Crystal, Theory, Remark, "Common logarithm of the rate constant of the back reaction in s⁻¹ per site, at 300 °C and unit coverages"
"SiI3CH2CHCH2* → CH2CHCH2* + SiI3* step on the Si-terminated PtSi(011) surface, indexed with b < a < c", harmonic transition-state theory on optB88-vdW//rev-vdW-DF2, "the same calculation in rev-vdW-DF2 missed its lab check on barriers; a pose with a barely broken bond is lower; a much lower path may exist; only an estimate, as no saddle converged", -2.8